Simulation summary

The O atom (of those within 4 Å) whose 1s level changes most at interstitial H (charge -1) in In-Zn-O in the amorphous phase (In:Zn at. ratio 1:5) was studied in r2SCAN ΔSCF (remark: not checked against measurements; a learned potential made the glass; most sites probably have a lower form), where its O 1s binding energy shift scatter (1σ, 8 sites) equals 0.30 eV. Within r2SCAN + defect scattering theory, Ta on Ni's site in NiAl in Pm-3m (remark: not checked against measurements) is found to have a Δρ_0/c in the dilute limit of 21.1 μΩ cm per at.%. Within ωB97M-V//ωB97X-D3(BJ), gaseous MoCpBr2 (name: dibromo(cyclopentadienyl)molybdenum) is found to have a ground-state spin multiplicity (2S + 1) of 4. Within LAK on r2SCAN geometries, H-doped In2O3 (Ia-3, 4.17% of O sites substituted, 1.9×10²¹ cm⁻³) (non-SOC calculation, ordered array of neutral impurities, host at its undoped r2SCAN lattice constants) (remark: the same calculation in HSE06 missed its lab check) is found to have a computed E_g(charged) − E_g(neutral) for the undoped host with as many extra electrons in jellium of -0.014 eV, an absorption-edge blueshift for the pristine host with as many added electrons and a uniform compensating background of 1.671 eV, an optical effective mass of the undoped host with the same number of electrons added in a jellium background of 0.462 m₀ and an unscreened plasma energy E_p of the undoped host with an equal conduction-electron density on a uniform positive background of 2.39 eV. the gas-phase dissociative ionization e⁻ + TiEtCl → TiCl⁺ + C2H5 + 2 e⁻ was studied in r2SCAN-D4//ωB97X-D3(BJ) (remark: not checked against measurements), where its thermodynamic threshold energy at 0 K equals 9.60 eV. Mo(N(CH3)2)4 adsorbed on Si-terminated hexagonal MoSi2(10-11) was studied in rev-vdW-DF2 (remark: this method missed its lab check), where its binding energy to the surface (negative if bound) equals -2.50 eV and its formation energy referenced to solid Mo and gas-phase CH4, NH3 and H2 equals 6.70 eV. the aqueous cleavage of the Si-Sn bond of SiF3-SnH3 (a cluster model of SiGeSn) by F⁻ (3 further explicit waters, etchant at 1 mol/L, an alternative to the lowest path found, associative path) was studied in ωB97M-V/SMD//B3LYP-D4 (remark: this method missed its lab check; rough, as a constrained structure stands in for a saddle), where its Gibbs free energy barrier at 25 °C (largest rise from the reactants or any preceding minimum) equals 29.3 kJ mol⁻¹. Within r2SCAN+rVV10//rev-vdW-DF2, the reaction CH2CO* → CH2C* + O* on Mo(110) (remark: the same calculation in rev-vdW-DF2 missed its lab check) is found to have an E_TS − E_IS, with the adsorbed reactant as initial state of 0.45 eV and a transition-state energy referenced to the vapour-phase reactant of -2.62 eV.